Compound; System; Theory; Remark; Shortest pseudocubic lattice parameter [Å]; bpc (apc ≤ bpc ≤ cpc) [Å]; Largest pseudocubic lattice parameter [Å]
P21/c monoclinic phase of ZrO2 with Sc dopants at 12.5% of cation sites and charge-neutralizing O vacancies at 3.12% of sites; clamped to the polar phase's (111) plane at +2% biaxial strain, in its own lowest orientation, one quasi-random Zr28Sc4O62 cell; r2SCAN+rVV10; not checked against measurements; 4.991; 5.127; 5.333